First-principles data

TASK predicts that O interstitial near the amorphous ZrO2/amorphous Al2O3 interface (0.2 Å into the amorphous Al2O3 from interface 2, bonded to 1 Al + 1 O + 2 Zr at charge 0, bonded to 1 Al + 2 Zr at charge -2) (remark: one site in one model; not converged with the cell's size; the same calculation in HSE06 missed its lab check) has an effective correlation energy U (charge -1) of -0.43 eV.
HISS gives a Ge vacancy near the interface of HfO2/SiO2 on Si0.75Ge0.25(001) pseudomorphically strained to Si (1.7 Å into the Si0.75Ge0.25 from interface 4, the lower (001) face of Si0.75Ge0.25 against SiO2, at a site bonded to 4 Si) (remark: one site in one model; the defect moves or rebonds away from this site; includes a wider rearrangement of the stack; the same calculation in HSE06 missed its lab check) an effective correlation energy U (charge 0) of 2.48 eV and an effective correlation energy U (charge -1) of -0.01 eV.